formula  symmetry  method  result
GaLa2N3  C2/c, #15  r²SCAN  electrons per atom (filled shells, Ga 4p) 1.1; band centre from the valence band top (filled shells, Ga 4p) -3.88 eV; electrons per atom (filled shells, N 2p) 4.1; band centre from the valence band top (filled shells, N 2p) -1.63 eV
PaFe2CoO6  Pc, #7  r²SCAN+U  electrons per atom (filled shells, Pa 5f) 1.5; band centre from the valence band top (filled shells, Pa 5f) -3.35 eV; electrons per atom (filled shells, O 2p) 4.9; band centre from the valence band top (filled shells, O 2p) -3.94 eV
TlSnVCl6  P312  r²SCAN+U+rVV10  electrons per atom (filled shells, Tl 6s) 2.0; band centre from the valence band top (filled shells, Tl 6s) -3.83 eV; electrons per atom (filled shells, Tl 6p) 0.7; electrons per atom (filled shells, Sn 5s) 1.9; band centre from the valence band top (filled shells, Sn 5s) -4.89 eV; electrons per atom (filled shells, Sn 5p) 1.3
Au5Pd6La  Immm, #71  r²SCAN  electrons per atom (filled shells, Au 5d) 9.7; band centre from the Fermi level (filled shells, Au 5d) -4.01 eV
C15H17FN2O2  P-1, #2  r²SCAN+rVV10  electrons per atom (filled shells, C 2p) 2.8; band centre from the valence band top (filled shells, C 2p) -5.28 eV; electrons per atom (filled shells, H 1s) 0.7; band centre from the valence band top (filled shells, H 1s) -5.47 eV; electrons per atom (filled shells, O 2p) 4.5; band centre from the valence band top (filled shells, O 2p) -4.15 eV
IrZnSr2O6  P-1, #2  r²SCAN  electrons per atom (filled shells, Zn 3d) 9.9; band centre from the valence band top (filled shells, Zn 3d) -5.03 eV; electrons per atom (filled shells, Ir 5d) 6.0; band centre from the valence band top (filled shells, Ir 5d) -5.23 eV; electrons per atom (filled shells, O 2p) 5.1; band centre from the valence band top (filled shells, O 2p) -2.97 eV
SnAg2La8  C2/m, #12  r²SCAN  electrons per atom (filled shells, La 5d) 2.3; band centre from the Fermi level (filled shells, La 5d) -1.11 eV; electrons per atom (filled shells, La 4f) 0.1; band centre from the Fermi level (filled shells, La 4f) -0.83 eV; electrons per atom (filled shells, Ag 4d) 9.7; band centre from the Fermi level (filled shells, Ag 4d) -5.16 eV
AmPbI4  C2/m, #12  r²SCAN+rVV10  electrons per atom (filled shells, I 5p) 5.2; band centre from the valence band top (filled shells, I 5p) -3.77 eV
NiZnSn  P4/nmm  r²SCAN  electrons per atom (filled shells, Sn 5p) 3.2; band centre from the Fermi level (filled shells, Sn 5p) -3.34 eV
Rh4Zn3Ge  I4/mmm  r²SCAN  electrons per atom (filled shells, Rh 4d) 8.6; band centre from the Fermi level (filled shells, Rh 4d) -2.42 eV; electrons per atom (filled shells, Zn 3d) 10; band centre from the Fermi level (filled shells, Zn 3d) -7.06 eV; electrons per atom (filled shells, Ge 4s) 1.4; band centre from the Fermi level (filled shells, Ge 4s) -9.81 eV
Pd2CaP  Cmcm, #63  r²SCAN  electrons per atom (filled shells, Pd 4d) 9.4; band centre from the Fermi level (filled shells, Pd 4d) -3.19 eV; electrons per atom (filled shells, P 3p) 3.9; band centre from the Fermi level (filled shells, P 3p) -4.18 eV
C2H8B2F6LiNO  Cmcm, #63  r²SCAN+rVV10  electrons per atom (filled shells, B 2p) 0.9; band centre from the valence band top (filled shells, B 2p) -4.97 eV; electrons per atom (filled shells, C 2p) 3.2; band centre from the valence band top (filled shells, C 2p) -2.69 eV; electrons per atom (filled shells, O 2p) 5.1; band centre from the valence band top (filled shells, O 2p) -2.39 eV